Computed values

When Al3TeSe3 in Pm is calculated with rev-vdW-DF2, the density of states within about 0.4 eV of the Fermi energy is 0.194 states/eV per atom and the mixing enthalpy with respect to R-3m Al₃Se₄ and R-3m Al₃Te₄ is 20.27 meV per atom.
When Eu₂Zn₃In in Cm is calculated with DFT-r2SCAN, the atomic volume is 23.4 Å³/atom.